First-principles data

transition-state theory on r2SCAN+rVV10 (no better than guessing on published processes) run on bare TiN(100) versus amorphous Si3N4 with 4.3 NH2 and 4.3 NH per nm², initial uptake of (1-ethyl-1,4-cyclohexadiene)(ethylbenzene)ruthenium after the inhibitor butanal (100 Pa; a full layer wherever it stays), precursor at 10 Pa (remark: this method missed its lab check on sticking probabilities; first steps on ideal surfaces, not a film's selectivity; one patch of a glass that a learned potential made; the slab has a lower form; this approach missed its lab check on selectivity; uptake on Si3N4 is rough; uptake on TiN(100) may be too low) finished: log₁₀ of the uptake selectivity ratio, TiN(100) over Si3N4, at 250 °C = -34.2, log₁₀ of the uptake selectivity ratio, TiN(100) over Si3N4, at 350 °C = -29.2